Computed values

* aqueous In(OH)$_{2}$(H$_{2}$O)-PH$_{2}$ + HBr reaction (In–P cleavage, InP cluster model), with 3 extra waters treated explicitly, 1 mol L⁻¹ preassembled etchant, metal first coordinates the incoming group: r²SCAN-D4/SMD//B3LYP-D4 (remark: this method missed its lab check; the change with temperature is unreliable; the metal has fewer neighbors than in many solids, so may react far more easily than its film; the metal may hold too few waters; ωB97M-V's barriers on metals are below measured ones) common logarithm of the transition-state theory (TST) rate per bond per second with 1 molar pre-associated etchant at 80 °C 1.3
* aqueous In(OH)$_{2}$(H$_{2}$O)-SbH$_{2}$ + HBr reaction (In–Sb cleavage, InSb cluster model), with 3 extra waters treated explicitly, 1 mol L⁻¹ preassembled etchant, metal first coordinates the incoming group: ωB97M-V/C-PCM//B3LYP-D4 (remark: this method missed its lab check; the change with temperature is unreliable; the metal has fewer neighbors than in many solids, so may react far more easily than its film; the metal may hold too few waters; ωB97M-V's barriers on metals are below measured ones) common logarithm of the transition-state theory (TST) rate per bond per second with 1 molar pre-associated etchant at 80 °C -10.0
* cleavage of the Si–N bond in the silicon nitride model cluster Si(NHSiH$_{3}$)(NH$_{2}$)$_{2}$-NHSiH$_{3}$ by aqueous HF$_{2}$⁻ in the presence of NH$_{4}$⁺, 3 additional explicit water molecules, 1 M preassociated etchant, associative pathway: r²SCAN-D4/SMD//B3LYP-D4 (remark: this method missed its lab check; the change with temperature is unreliable; probably overstates the barrier, as another protonated group would leave first; ωB97M-V's Si-N barriers are far below those from measured etch rates) common logarithm of the transition-state theory (TST) rate per bond per second with 1 molar pre-associated etchant at 80 °C 5.9
* the aqueous cleavage of the Si-N bond of Si(CH2SiH3)(OH)2-NHSiH3 (a cluster model of SiCN) by F⁻ with NH4⁺, 3 further explicit waters, etchant at 1 mol/L, its parts already together, associative path: r²SCAN-D4/SMD//B3LYP-D4 (remark: this method missed its lab check; the change with temperature is unreliable; ωB97M-V's Si-N barriers are far below those from measured etch rates) common logarithm of the transition-state theory (TST) rate per bond per second with 1 molar pre-associated etchant at 80 °C 4.0
* the aqueous cleavage of the Si-O bond of SiF3-OSiH3 (a cluster model of SiO2) by water (helped by acetic acid), 3 further explicit waters, etchant at 1 mol/L, associative path: PBE0-D3(BJ)/SMD//B3LYP-D4 (remark: this method missed its lab check; the change with temperature is unreliable) common logarithm of the transition-state theory (TST) rate per bond per second in 1 molar etchant at 80 °C 6.3
* the aqueous cleavage of the Ge-Si bond of GeH2(SiH3)-SiH3 (a cluster model of SiGe) by F⁻, 2 further explicit waters, etchant at 1 mol/L, direct path with no adduct: PBE0-D3(BJ)/SMD//B3LYP-D4 (remark: this method missed its lab check; the change with temperature is unreliable; ωB97M-V's barriers for Ge and SiGe are far above those from measured etch rates) common logarithm of the transition-state theory (TST) rate per bond per second in 1 molar etchant at 80 °C -12.0
* aqueous oxidation of the Si-H bond of Si-H on the dimer of a nine-atom cage cut from Si(100) and capped with H (a cluster model of silicon) by peracetic acid, +3 explicit H2O, 1 M etchant, 1-step oxidation: ωB97M-V/SMD//B3LYP-D4 (remark: this method missed its lab check) common logarithm of the transition-state theory (TST) rate per bond per second in 1 molar etchant at 25 °C -10.9, log_10 of the per-bond second-order Eyring rate constant (M⁻¹ s⁻¹) at 25 °C in the dilute limit -10.9
* aqueous MoO$_{2}$(OH)-OMoO$_{2}$OH + HF reaction (Mo–O cleavage, MoO$_{3}$ cluster model), plus 2 explicit H2O, etchant conc. 1 M, route beginning with attachment of the incoming group to the metal: LC-ωPBE-D3(BJ)/SMD//B3LYP-D4 (remark: this method missed its lab check; the change with temperature is unreliable; the metal has fewer neighbors than in many solids, so may react far more easily than its film; the metal may hold too few waters; ωB97M-V's barriers on metals are below measured ones; forms with a further bridge, which can be much lower, were left out) common logarithm of the transition-state theory (TST) rate per bond per second in 1 molar etchant at 80 °C 5.9